Within DFT (r2SCAN), an O vacancy near the interface of monoclinic HfO2(001) on amorphous SiO2 (0.8 Å into the monoclinic HfO2 from interface 2) (remark: one site in one model; a lower state of another sort isn't counted; the same calculation in HSE06 missed its lab check) is found to have a transition level above valence band of monoclinic HfO2 (+2/+1) of 2.85 eV.